Simulation summary

compound  space group  theory  result
trigonal HgF₂  P3m1, #156  DFT (r2SCAN)  theoretical E_g (direct) 1.068 eV
hexagonal AlGaZn₂Zr₂  P-6m2, #187  DFT (r2SCAN)  formation energy -0.53 eV atom⁻¹